First-principles data

the aqueous cleavage of the In-Sb bond of InCl2(H2O)-SbH2 (a cluster model of InSb) by water, 3 further explicit waters, in pure water, hydrolysis / LC-ωPBE-D3(BJ)/SMD//B3LYP-D4 (remark: this method missed its lab check; the change with temperature is unreliable; the metal has fewer neighbors than in many solids, so may react far more easily than its film; the metal may hold too few waters; ωB97M-V's barriers on metals are below measured ones) / log10 k (Eyring, per bond, k in s⁻¹, 80 °C, pure water): -3.5 / log10 k (Eyring, per bond, k in s⁻¹, 160 °C, pure water): -2.1